Calculated properties

With DFT-PBEsol, we obtain for trigonal Pt3Bi4Te2(10-10) surface (P31m) (6.1 Å film) a theoretical energy band gap of 0.00 eV.
With DFT-HSE06, we obtain for monoclinic CsAsH(0 1 0) surface (C2/m) (14.1 Å film) a valence band maximum below the vacuum level of 2.82 eV.
With DFT-r2SCAN, we obtain for trigonal CaMg2PBi(11-20) surface (P3m1) (4.5 Å film) a specific surface energy of 0.61 J/m^2.
With PET-OMAD-S (machine-learned potential), we obtain for neutral v_Ag in orthorhombic AgSn5 (Fmmm) (24-atom cell, Ag-rich) an E_form of 0.29 eV.
Calculations on the (100) surface of RbAuSeS2 (C2/c) (12.1 Å film) with DFT-r2SCAN (remark: doubtful: the cells may differ in a second way, such as a distortion that only some of them made, so their differences needn't come from the stated change) yield a valence band maximum below the vacuum level of 5.03 eV.
Calculations on PbSe (P63/mmc) with mTASK yield a theoretical Eg (direct) of 0.862 eV. As measured, PbSe (rocksalt, Fm-3m) has a smallest direct gap of 0.29 eV (300 K, direct).
Calculations on Zr_Bi in a sheet of MgBi2Te4 (1 in 8) with DFT-PBEsol yield a theoretical widest band gap in the vicinity of the Fermi level of 0.974 eV and a theoretical energy gap between occupied and unoccupied states of 0.000 eV.
Calculations on tetragonal Ta2Ti5WMo4 (I4/mmm) with MACE-MPA-0 (machine-learned potential) (remark: doubtful: the cell and its end members may not have kept one structure) yield an enthalpy of mixing ΔH_mix from the P4/mmm end members TaW3Mo2 and TaTi3Mo2 of 17.54 meV/atom.
Calculations on neutral v_Ga in rhombohedral In3Ga3WO12 (R3) (38-atom cell, from the pure elements) with DFT-r2SCAN yield an E_form of 9.22 eV.
Calculations on Al substituting for Zn in BaYZn2Ge2 (P63/mmc) (1 in 12) with DFT-r2SCAN yield a substitutional energy of 0.06 eV.
Calculations on monoclinic Zr2TaC2 (C2/c) with DFT-PBEsol yield a density of states within about 0.4 eV of the Fermi energy of 0.405 states/eV per atom.
Calculations on the (11-20) surface of Ti2AgCu3 (P3m1) (8.1 Å film) with DFT-PBEsol yield a theoretical energy band gap of 0.00 eV.
Calculations on neutral v_Ni (site 3 of 3) in hexagonal WNi7 (P-6m2) (24-atom cell, W-rich) with PET-OMAD-S (machine-learned potential) yield an E_form of 1.85 eV.
Calculations on a film with its surfaces parallel to the (10-11) planes of BaFe2H6 (about 9 Å thick (on the ordered crystal's own axes), with Cl for the outermost H) with DFT-HSE06 yield a theoretical energy band gap of 0.00 eV.
Calculations on neutral Sr_i in tetragonal SrScSb (P4/nmm) (24-atom cell) with r2SCAN+rVV10 yield a density of states within about 0.4 eV of the Fermi energy of 0.930 states/eV per atom.
With r2SCAN+SOC, we obtain for orthorhombic PtSi2(0 1 0) surface (Pnnm) (12.0 Å film) a theoretical energy band gap of 0.00 eV.
Calculations on Fe2Pd8Au (C2/m) with DFT-PBEsol yield a polycrystalline P-wave velocity of 4.822 km/s, a transverse sound velocity vt of the polycrystalline aggregate of 2.343 km/s and a θD^el of 322.3 K.
Calculations on neutral v_N in tetragonal Ba4Zn4N (I4/mmm) (36-atom cell) with DFT-HSE06 yield a density of states within about 0.4 eV of the Fermi energy of 0.657 states/eV per atom.
Calculations on rhombohedral Cd3Hg2STe4 (R3m) with PET-OMat-S (machine-learned potential) yield a bulk modulus of 36 GPa.
Calculations on neutral v_P (4-fold site) in orthorhombic K2P3 (Fmmm) (30-atom cell) with DFT-HSE06 yield an average outward movement of the atoms coordinating the defect site of -0.759 angstrom and a maximum displacement of a host atom from its unrelaxed position of 0.813 angstrom.
With DFT-r2SCAN, we obtain for tetragonal Hf5NbFe4(1 0 1) surface (P4/mmm) (12.2 Å film) a work function Φ of 3.92 eV.
With r2SCAN+D3(BJ), we obtain for trigonal GaAl2N2P(11-20) surface (P3m1) (6.7 Å film) a valence band maximum below the vacuum level of 5.21 eV.
With DFT-r2SCAN, we obtain for monoclinic Mg3Lu4Co2 (P2/m) a cell volume per atom of 22.3 Å3/atom.
With DFT-HSE06, we obtain for hexagonal La6In2Sb(10-10) surface (P-62m) (15.1 Å film) (remark: doubtful: it includes the strain energy of another functional's geometry) a specific surface energy of 0.90 J/m^2.
Calculations on Bi_Au (6-fold site) in rhombohedral Ni3Au3Te8 (R-3m) (1 in 6) with optB86b-vdW (remark: doubtful: it includes the strain energy of another functional's geometry) yield a substitutional energy of 0.31 eV.
With PET-OMat-S+D3(BJ) (machine-learned potential), we obtain for a freestanding sheet of rhombohedral Sb2SSe2 (R-3m) (1 layer) an enthalpy of formation of -0.25 eV per atom.
Calculations on trigonal Ti3S5Te (P3m1) with rVV10 yield a density of states within about 0.4 eV of the Fermi energy of 0.437 states/eV per atom.
With HISS, we obtain for the (100) surface of VO (P4/nmm) (7.0 Å film) (remark: doubtful: it includes the strain energy of another functional's geometry) a specific surface energy of 0.81 J/m^2.
Calculations on neutral Pt_Rh (site 1 of 2) in tetragonal RuRh2Pt (I-4m2) (32-atom cell, from the pure elements) with SOGGA (remark: doubtful: it includes the strain energy of another functional's geometry) yield an E_form of -0.13 eV.
With HSE12s, we obtain for orthorhombic Nb2B3(0 0 1) surface (Cmcm) (6.2 Å film) (remark: doubtful: it includes the strain energy of another functional's geometry) a specific surface energy of 3.45 J/m^2.
With optB88-vdW, we obtain for the (111) surface of Cs2PoAt6 (Fm-3m) (20.7 Å film) (remark: doubtful: it includes the strain energy of another functional's geometry) a specific surface energy of 0.15 J/m^2.
With DFT-HSE06, we obtain for a film with its surfaces parallel to the (100) planes of CaCo4As2 (about 14 Å thick (on the ordered crystal's own axes), with Bi for the outermost As) a theoretical energy band gap of 0.00 eV.